Computed values

amorphous Si$_3$N$_4$ film surface with NH$_2$ and NH site densities of 4.3 and 4.3 nm⁻², respectively, bis(ethylcyclopentadienyl)ruthenium adsorbed on a full inhibitor layer of butylamine (bound by BuNH2 → C4H11N*; 1.7 per nm²), supercell area of 1.16 nm²; transition-state theory on optB88-vdW//r2SCAN+rVV10 (remark: not checked against measurements; one patch of a glass that a learned potential made; the reference layer relaxed to a lower form; the slab has a lower form; with estimated vibrations); activation energy for molecular desorption from the Arrhenius equation at 250 °C: 1.26 eV; base-10 logarithm of the rate constant for desorption of the intact molecule in s⁻¹ at 150 °C: 3.3; base-10 logarithm of the rate constant for desorption of the intact molecule in s⁻¹ at 250 °C: 6.1; base-10 logarithm of the rate constant for desorption of the intact molecule in s⁻¹ at 350 °C: 8.1